A zinc-for-aluminum substitution next to a zinc-for-aluminum substitution in wurtzite aluminum nitride (charge -1, spin 1/2, about Cs symmetry, nucleus: N with 4 Al at 1.88 to 1.90 Å, 2.95 Å from the atom with the most spin, mean of 2 alike) was studied in HSE, where its ¹⁴N principal hyperfine coupling constant (smallest in magnitude) equals -0.22 MHz, its nitrogen-14 hyperfine interaction tensor eigenvalue with the middle absolute value equals -0.24 MHz, its principal ¹⁴N hyperfine coupling constant of largest magnitude equals 3.16 MHz and its core contribution to A_iso(¹⁴N) equals -0.99 MHz.